Computed values

compound  symmetry  theory  longitudinal piezoelectric e constant maximised over direction [C m⁻²]  maximum longitudinal piezoelectric coefficient d33* [pC/N]  maximum shear piezoelectric coefficient d [pC/N]  absolute hydrostatic piezoelectric constant dh [pC/N]  maximum longitudinal piezoelectric voltage coefficient g33* [mV m/N]  maximum thickness-mode electromechanical coupling coefficient k_t² [%]
layered perovskite Nb₂Sr₂O₇  Cmc2₁  r2SCAN meta-GGA  2.90  24.2  28.3  6.8  61.4  12.4
Cr₄AlAgSe₈  F4̄3m  r²SCAN and HSE06  0.13  1.7  3.0  0.0  17.4  0.1
hardystonite (ZnCa₂Si₂O₇)  -  r2SCAN meta-GGA  0.07  1.7  5.4  0.0  18.3  0.0
ScIn2CrS6  R3  r²SCAN and PBEsol+U  0.44  5.3  7.8  1.4  24.2  0.7
GaZn₂SbO₆  R3  r2SCAN meta-GGA  0.67  3.2  4.0  1.0  15.5  0.7
Na2HPO3·5H2O  Pmn21  r²SCAN+rVV10 and r²SCAN  0.21  4.8  8.1  3.4  118  1.8
SeS  C2  r²SCAN+rVV10 and r²SCAN  0.27  17.6  32.7  4.1  269  4.8
ordered BeSe₀.₅S₀.₅  I4̄2d  r2SCAN meta-GGA  0.29  1.9  3.2  0.0  28.4  0.7
ordered CdGeAs₁.₅P₀.₅  C2  r²SCAN+rVV10 and r²SCAN  0.07  0.7  3.1  0.5  5.2  0.0
Ag3Cu3P2S8  P1  r2SCAN meta-GGA  0.34  5.0  8.5  0.5  57.2  1.1
α-CdP₂  -  r2SCAN meta-GGA  0.05  0.6  1.3  0.6  6.2  0.0
Ga₂TeSe₂  Cc  r²SCAN+rVV10 and r²SCAN  0.29  4.7  8.4  3.7  50.2  1.0
WTaCa₂N₅  Cmc2₁  r2SCAN meta-GGA  0.48  13.6  26.4  11.7  93.0  1.7
VAlInF₆  P312  r²SCAN+U and HSE06  0.12  3.6  7.2  0.0  52.2  0.3
LaY3Sc4O12  Pm  r2SCAN meta-GGA  0.48  2.2  4.3  1.1  8.4  0.3
LiSiON  Pca2₁  r2SCAN meta-GGA  1.15  4.3  5.6  1.4  53.8  5.6
BeZnS₂  Cm  r2SCAN meta-GGA  0.05  0.4  1.0  0.1  5.8  0.0
GaInZnO₄  R3m  r2SCAN meta-GGA  0.66  4.3  6.4  0.3  36.6  1.4
TaSr₂N₃  Cmc2₁  r2SCAN meta-GGA  1.06  21.7  25.2  4.5  149  8.6
ZnCaSrP₂  Cmc2₁  r2SCAN meta-GGA  0.77  16.3  31.8  7.5  98.7  5.5
Cd₂MgSe₂S  Cmc2₁  r²SCAN+rVV10 and r²SCAN  0.41  9.1  14.0  0.1  110  2.5
AlFeO₃  Pna2₁  r²SCAN+U and HSE06  0.46  2.3  3.9  0.5  19.0  0.6
Ta₆Ba₃Si₄O₂₆  P6̄2m  r2SCAN meta-GGA  0.56  3.3  6.6  0.0  17.8  0.7
TeO₃  P6₃22  r2SCAN meta-GGA  0.00  0.0  7.0  0.0  0.0  0.0